Computed values

compound & space group & method & result & experimental value \\
\hline
hcp Na & - & DFT (PBEsol) & DOS near E_F (about ±0.4 eV) 0.464 states/eV per atom; Voigt–Reuss–Hill shear modulus 4.13 GPa; E_Hill 10.71 GPa; C11 15.90 GPa; C12 6.37 GPa; C13 4.00 GPa & Na (Im-3m): shear modulus 2.53 GPa; Na (bcc, Im-3m): Young's modulus 6.8 GPa (298 K) \\
LiNi3H4 & Pm-3m & DFT (PBE) & DOS near E_F (about ±0.4 eV) 0.346 states/eV per atom; Voigt–Reuss–Hill shear modulus 69.55 GPa; E_Hill 181.3 GPa; max. Γ phonon freq. (computed cell) 1186 1/cm; formation energy referenced to the Fm-3m phases of NiH and LiH -18.60 meV per atom; Poisson's ratio (Hill) 0.303 & - \\
CsCl-type YTl & Pm-3m & LAK & DOS near E_F (about ±0.4 eV) 0.575 states/eV per atom & - \\
SrAl4 & Fmmm & DFT (LDA) & DOS near E_F (about ±0.4 eV) 0.293 states/eV per atom & - \\